According to r2SCAN meta-GGA, rhombohedral In6MoO12 [R-3] has a CBM effective mass of 4.60 m_0. According to r2SCAN+rVV10, rhombohedral Tl3Sc3US8 [R-3m] has a CBM effective mass of 7.60 m_0. At the r2SCAN+rVV10 level, rhombohedral LiGdTe2 [R-3m] shows a CBM effective mass of 0.44 m_0. According to r2SCAN meta-GGA, PtIn8O8 [Fm-3m] has a CBM effective mass of 0.14 m_0. According to r2SCAN meta-GGA, orthorhombic Li3GaF6 [Pna2_1] has a CBM effective mass of 0.76 m_0. At the r2SCAN meta-GGA level, triclinic RbTcO3 [P-1] shows a CBM effective mass of 11.00 m_0. At the r2SCAN+U level, tetragonal CsBaUO4 [I4mm] shows a CBM effective mass of 2.70 m_0. According to r2SCAN meta-GGA, orthorhombic Li5AlCl8 [Cmmm] has a CBM effective mass of 0.99 m_0. According to r2SCAN meta-GGA, LaP5 [P21/m] has a CBM effective mass of 0.52 m_0. According to r2SCAN+rVV10, monoclinic Zn3(PO4)2·8H2O [C2/m] has a CBM effective mass of 0.45 m_0. According to r2SCAN meta-GGA, olivine-type BeAl2O4 has a CBM effective mass of 0.44 m_0. At the r2SCAN meta-GGA level, orthorhombic Zn2TiON2 [Cmc2_1] shows a CBM effective mass of 1.40 m_0.